Simulation summary

aqueous [Ce(H3SiO4)(OH)(H2O)6]⁺ (square antiprismatic, doublet, ligand bound by 1 O, protonated at O ×3; ligand, in any protonation state: silicate) was studied in B3LYP-D4/C-PCM with no outer waters, where its Ce–O(ligand) bond length equals 2.321 angstrom, its Ce–O distance to the hydroxido ligand equals 2.366 angstrom, its shortest Ce–O(aqua) bond length equals 2.638 angstrom and its maximum Ce–O(water) bond length equals 2.694 angstrom.